DFT results

Compound; Symmetry; Method; Total magnetic moment per atom [μB/atom]
H5IO3; #7; r2SCAN+D4; 0.00